DFT results

With r2SCAN meta-GGA, we obtain for tetragonal W3MoO12 in No. 107 (remark: doubtful) a CBM effective mass of 0.27 m0.
With TASK, we obtain for orthorhombic Ga2AlB2As5 in No. 44 a CBM effective mass of 0.32 m0.
With DFT-LDA, we obtain for CaPbY4O8 in F-43m a CBM effective mass of 0.83 m0.
With r2SCAN meta-GGA, we obtain for monoclinic Ag2Al2SeS3 in No. 12 a CBM effective mass of 0.54 m0.